We ran HSE06 on LaAlN2 in P3_121 and found that its V/N is 14 A^3/atom.
When Cd5P2I4 in Cm (bands: hse06, direction: fastest, kelvin: 300, field: 100, length: 50) is calculated with ensemble Monte Carlo (on r2SCAN's valleys corrected by HSE06), the electron vd,max is 1.18 10⁷ cm/s, the field E at which electron vd reaches 90% of v_max is 30 kV/cm, the electric field at peak electron drift velocity is 38 kV/cm, the electron drift velocity reduction from E_peak to 2E_peak is 33 %, the v_drift (electrons, F = 100 kV/cm) is 0.65 10⁷ cm/s and the electron ⟨E⟩ at 100 kV/cm is 0.803 eV.